{"formula": "Cmcm CsCuO(110) on Fm-3m Na2S(110)", "xc": "r2SCAN+rVV10", "work of separation [J/m²]": 0.247, "shortest distance across [Å]": 2.25, "interface dipole [eV]": -1.51}
{"formula": "CaIn₂P₂(10-10) [P6₃/mmc] covered by TiN(100) [Fm-3m], coincidence cell 2", "xc": "r2SCAN+rVV10", "remark": "this method failed a lab check: work of separation", "work of separation [J/m²]": 0.605}
{"formula": "ZrSi₂(021) [Cmcm] covered by Sn(110) [I4₁/amd], coincidence cell 3", "xc": "r2SCAN+rVV10", "work of separation [J/m²]": 1.51, "shortest distance across [Å]": 2.57, "contact potential [eV]": -0.351}
{"formula": "AuIr electrode on amorphous HfO₂", "xc": "r2SCAN with HSE06 band edges", "remark": "a learned potential made the glass; doubtful", "hole barrier [eV]": 3.16}